DFT results

Pb₂TiZrO₆ (P4mm) by PBEsol+U => average volume per atom 13 Å3/atom